{"formula": "ZrHfO4", "sg": "Pc, #7", "case": "lanthanum dopant on a hafnium site (LaHf), total spin moment of 2 μB in the +1 charge state and 1 μB in the 0 charge state", "xc": "HISS", "remark": "the same atoms are lower as another defect; such values missed their lab check", "effective phonon frequency ħΩ for charge state +1 in the +1/0 configuration coordinate diagram [meV]": 28, "structural relaxation energy of the q = 0 state from the atomic positions of the q = +1 state [eV]": 1.47, "S (q = 0, from the q = +1 geometry)": 44, "effective phonon frequency ħΩ for charge state 0 in the +1/0 configuration coordinate diagram [meV]": 30, "emission FWHM at 0 K for electron capture in charge state +1 [eV]": 0.57}
{"formula": "anatase TiO2", "sg": "I41/amd", "case": "Mg on Ti's site, net spin 1 μB at charge -1 and 0 μB at charge -2", "xc": "r²SCAN", "remark": "one charge is never the lowest (negative U); such values missed their lab check", "effective phonon frequency ħΩ for charge state -1 in the -1/-2 configuration coordinate diagram [meV]": 35, "structural relaxation energy of the q = -2 state from the atomic positions of the q = -1 state [eV]": 1.25, "S (q = -2, from the q = -1 geometry)": 25, "effective phonon frequency ħΩ for charge state -2 in the -1/-2 configuration coordinate diagram [meV]": 44, "emission FWHM at 0 K for electron capture in charge state -1 [eV]": 0.61}
{"formula": "monoclinic ZrO2", "case": "barium dopant on a zirconium site (BaZr), total spin moment of 1 μB in the +1 charge state and 0 μB in the 0 charge state", "xc": "r²SCAN", "remark": "the same atoms are lower as another defect; such values missed their lab check", "effective phonon frequency ħΩ for charge state +1 in the +1/0 configuration coordinate diagram [meV]": 30, "structural relaxation energy of the q = 0 state from the atomic positions of the q = +1 state [eV]": 1.22, "S (q = 0, from the q = +1 geometry)": 29, "effective phonon frequency ħΩ for charge state 0 in the +1/0 configuration coordinate diagram [meV]": 37, "emission FWHM at 0 K for electron capture in charge state +1 [eV]": 0.61}
{"formula": "InGaZnO4", "sg": "P2/m", "case": "N on O's site next to Si on Ga's site, with its cations ordered, on the O site with 2 Ga + 2 Zn neighbours at a mean 2.03 Å, net spin 1 μB at charge +3 and 0 μB at charge +2", "xc": "r²SCAN", "remark": "the pair isn't bound at some charges; one charge would lose its carrier to a band; such values missed their lab check", "effective phonon frequency ħΩ for charge state +3 in the +3/+2 configuration coordinate diagram [meV]": 28, "structural relaxation energy of the q = +2 state from the atomic positions of the q = +3 state [eV]": 1.53, "S (q = +2, from the q = +3 geometry)": 44, "effective phonon frequency ħΩ for charge state +2 in the +3/+2 configuration coordinate diagram [meV]": 32}
{"formula": "ZB GaAs", "case": "beryllium–vacancy defect pair (BeGa–VAs), net moment 1 μB in the +1 state and 0 μB in the 0 state, metastable atomic configuration in the +1 and 0 states", "xc": "HSE06", "remark": "one charge is never the lowest (negative U); one vibration describes it poorly; such values missed their lab check", "effective phonon frequency ħΩ for charge state +1 in the +1/0 configuration coordinate diagram [meV]": 9, "S (q = 0, from the q = +1 geometry)": 57, "effective phonon frequency ħΩ for charge state 0 in the +1/0 configuration coordinate diagram [meV]": 13, "emission FWHM at 0 K for electron capture in charge state +1 [eV]": 0.14}
{"formula": "β-Si3N4", "sg": "P63/m", "case": "Mg on Si's site next to Ti on Si's site, net spin 1 μB at charge -1 and 0 μB at charge -2", "xc": "r²SCAN", "remark": "such values missed their lab check", "effective phonon frequency ħΩ for charge state -1 in the -1/-2 configuration coordinate diagram [meV]": 58, "structural relaxation energy of the q = -2 state from the atomic positions of the q = -1 state [eV]": 0.76, "S (q = -2, from the q = -1 geometry)": 9.1, "effective phonon frequency ħΩ for charge state -2 in the -1/-2 configuration coordinate diagram [meV]": 74, "emission FWHM at 0 K for electron capture in charge state -1 [eV]": 0.64}
{"formula": "zincblende ZnS", "case": "sulfur vacancy defect (VS), total spin moment of 1 μB in the +1 charge state and 0 μB in the 0 charge state", "xc": "r²SCAN", "remark": "one charge is never the lowest (negative U); one vibration describes it poorly; such values missed their lab check", "effective phonon frequency ħΩ for charge state +1 in the +1/0 configuration coordinate diagram [meV]": 9, "S (q = 0, from the q = +1 geometry)": 87, "effective phonon frequency ħΩ for charge state 0 in the +1/0 configuration coordinate diagram [meV]": 14, "emission FWHM at 0 K for electron capture in charge state +1 [eV]": 0.24}